r²SCAN with HSE06 band edges predicts that interstitial Li in Mg3N2 (space group Ia-3) (in the growth that favours it most) has a formation energy (EF = Eg/2) of -0.45 eV.

HSE06 hybrid DFT gives Al on La's site next to Sr on La's site in hexagonal La2O3 (space group P-3m1) (remark: the host may rearrange around Al_La–Sr_La(+1)) a spin magnetic moment in the +1 charge state of 2 μB.